| compound | system | functional | remark | DFT reaction energy of passivation against H2 molecules, EF at mid-gap in amorphous InGaZnO4 (negative values exothermic) [eV] |
|---|---|---|---|---|
| substitutional nitrogen (N_O) with additional hydrogen near the a-SiO2/a-InGaZnO4 heterointerface | 6.5 Å into the amorphous InGaZnO4 from interface 1 | HISS | one site in one model; includes a wider rearrangement of the stack; an unsure charge correction; the passivant doesn't stay bonded at the defect; not checked against measurements | -2.38 |